{"formula": "pristine am-Al2O3 surface", "case": "surface Al atom (bonded to 5 O; 2.4 Å below the adsorbate-free surface's top heavy atom) beside intact adsorbed ZrCl4, adsorbed at an areal density of 0.90/nm²", "xc": "HSE06 ΔSCF on r2SCAN+rVV10 geometries", "remark": "its lab check passed, but had no case like this; one small patch, and a learned potential made the glass; at best metastable, as a reacted form is lower", "Al 2p3/2 binding energy shift relative to the substrate peak [eV]": 0.28}
{"formula": "clean NiSi(010) surface (indexed in Pnma with b as the shortest axis)", "case": "Al atom (bonded to 2 C, and to Si of the surface) of intact adsorbed AlHMe2, adsorbed at an areal density of 0.89/nm²", "xc": "r2SCAN ΔSCF on r2SCAN+rVV10 geometries", "remark": "not checked against measurements; the thin slab distorts; the surface is metastable, as it has a lower form; partly dissociated, with a bond stretched by over 18%; at best metastable, as a reacted form is lower", "core-level Al 2p3/2 binding-energy shift (relative to Al bonded to H and 2 C in gaseous AlHMe2, after adding the adsorbate-free surface's work function) [eV]": -2.53, "initial-state part of the Al 2p3/2 shift (relative to Al bonded to H and 2 C in gaseous AlHMe2, after adding the adsorbate-free surface's work function) [eV]": 0.50, "final-state (screening) part of the Al 2p3/2 shift (relative to Al bonded to H and 2 C in gaseous AlHMe2, after adding the adsorbate-free surface's work function) [eV]": -3.03}
{"formula": "AlN(0001) with 75% F coverage relative to the top-layer Al sites", "case": "surface Al atom (bonded to 3 N; 2.1 Å below the adsorbate-free surface's top heavy atom) beside intact adsorbed AlMe3, adsorbed at an areal density of 1.00/nm²", "xc": "r2SCAN ΔSCF on r2SCAN+rVV10 geometries", "remark": "its lab check passed, but had no case like this; the slab has an unscreened polarization field; the slab's own field lowers the top's lines by roughly 0.55 eV against the substrate's; a bond of the surface opens", "Al 2p3/2 binding energy shift relative to the substrate peak [eV]": 0.75, "Al 2p3/2 initial-state shift vs. the substrate line [eV]": 0.54}
{"formula": "adsorbate-free β-Si3N4(10-10)", "case": "Al atom (in CH3Al; bonded to C, and to 3 N of the surface) of reacted AlMe3 (split into CH3Al (on N) and 2 × CH3 (on Si)), adsorbed at an areal density of 0.76/nm²", "xc": "HSE06 ΔSCF on r2SCAN+rVV10 geometries", "remark": "not checked against measurements; other products may be lower", "Al 2p3/2 binding energy shift relative to Al bonded to 3 C in gas-phase trimethylaluminum [eV]": 0.27}
{"formula": "clean RuAl(110)", "case": "surface Al atom (bonded to 6 Ru and 3 Al, and to Ni of the adsorbate; 0.1 Å below the adsorbate-free surface's top heavy atom; one of 2 alike) beside intact adsorbed NiCp2, adsorbed at an areal density of 1.00/nm²", "xc": "r2SCAN ΔSCF on r2SCAN+rVV10 geometries", "remark": "its lab check passed, but had no case like this; partly dissociated, with a bond stretched by over 18%", "Al 2p3/2 binding energy shift relative to the substrate peak [eV]": -0.01, "Al 2p3/2 initial-state shift vs. the substrate line [eV]": 0.16, "final-state (screening) contribution to the Al 2p3/2 binding energy shift from the substrate line [eV]": -0.17}